Crystal, Case, Functional, Remark, Result
Cl in place of one Mo atom 4.6 Å below the Si-terminated hexagonal MoSi2(10-11) surface, Cl relaxes off the site, RPBE on rescaled rev-vdW-DF2 geometries, the same calculation in rev-vdW-DF2 missed its lab check on pure metals; a host atom moved far off its site, ΔE for host + HCl(g) → host with Cl replacing one Mo + ½ H2(g) + Mo(s) 5.97 eV
Si in place of one Ni atom 1.7 Å below the Ni/Si-terminated NiSi(111) surface, axes b < a < c, BEEF-vdW on rescaled rev-vdW-DF2 geometries, "the same calculation in rev-vdW-DF2 missed its lab check on pure metals; metastable, as the impurity lies lower away from the site", "energy to replace one nickel atom with silicon, using solid silicon and ferromagnetic solid nickel as reservoirs 1.93 eV; energy of segregation from the corresponding site 4.0 Å deep to this site (negative if favorable) -0.36 eV"